Simulation summary

Q: What does r2SCAN shifted to the HSE06 gap give for FrPH4 [Cmcm]?
A: The refractive index along the a axis at 589 nm is 1.71, the index of refraction for b-polarized light (589 nm) is 1.71 and the refractive index along the c axis at 589 nm is 1.83.

Task: estimate the r2SCAN+rVV10 shifted to the HSE06 gap result for Bi2Ca3 [R-3c].
Answer: ordinary refractive index at 589 nm 4.14 and refractive index along the c axis at 589 nm 4.64